Computed values

- ordered Mg₀.₂Hg₀.₈Se (I-4m2): r2SCAN + SOC (remark: The undoped crystal's own electrons and holes change the coefficient by 10 μV/K or more up to 10¹⁹ per cm³ at 300 K, up to 10²⁰ at 600 K and up to 10²⁰ at 900 K, and the second set's often at heavier doping and lower temperature too. Those values, of which some even have their sign reversed, hang on the gap, and on giving electrons and holes the same relaxation time. r2SCAN can close a real gap. HSE06 gives these bands a gap of 0.32 eV) undoped conductivity over relaxation time (300 K) 0.53 ×10¹⁸ per Ω m s, undoped conductivity over relaxation time (600 K) 1.5 ×10¹⁸ per Ω m s, undoped conductivity over relaxation time (900 K) 2.7 ×10¹⁸ per Ω m s
- MgSr₃GeN₄ (Pnna): r2SCAN electron Frohlich coupling 1.21, electron polaron binding 61 meV, electron polaron mass 0.38 m_e, hole Frohlich coupling 2.46, hole polaron binding 127 meV, hole polaron mass 2.1 m_e
- La5AgS8 (I-4): r2SCAN electronic permittivity 7.36, ionic permittivity 20.8, refractive index 2.71, birefringence 0.018, reflectance below the gap 0.213, electronic polarisability 54.0 Å³ per formula unit
- MgZnSe2 (Pmn21), holes: r2SCAN + SOC Seebeck coefficient at 900 K (doping 1e+18 per cm³) 698 μV/K, Seebeck coefficient at 900 K (doping 1e+19 per cm³) 500 μV/K, Seebeck coefficient at 900 K (doping 1e+20 per cm³) 305 μV/K, Seebeck coefficient at 900 K (doping 1e+21 per cm³) 136 μV/K
- AlAg₂BO₄ (I-4), 300 K: r2SCAN median free path (heat carriers) 5.4 nm, median speed (heat carriers) 2.4 km/s, median lifetime (heat carriers) 4.1 ps
- Ga₂Ca₂O₅ (Ima2), p-type conduction: r2SCAN + SOC highest power factor over relaxation time (300 K) 12 ×10¹⁰ W/(m K² s), highest power factor over relaxation time (600 K) 24 ×10¹⁰ W/(m K² s), highest power factor over relaxation time (900 K) 33 ×10¹⁰ W/(m K² s)
- Ag₂CaGeS₄ (I222): r2SCAN electron Frohlich coupling 1.21, electron polaron binding 29 meV, electron polaron mass 0.34 m_e, hole Frohlich coupling 1.53, hole polaron binding 37 meV, hole polaron mass 0.57 m_e
- SnAuTb (P6₃mc): HSE06 undoped Seebeck coefficient (a, 300 K) -12 μV/K, undoped Seebeck coefficient (a, 600 K) -16 μV/K, undoped Seebeck coefficient (a, 900 K) -13 μV/K, undoped Seebeck coefficient (c, 300 K) -26 μV/K, undoped Seebeck coefficient (c, 600 K) -43 μV/K, undoped Seebeck coefficient (c, 900 K) -52 μV/K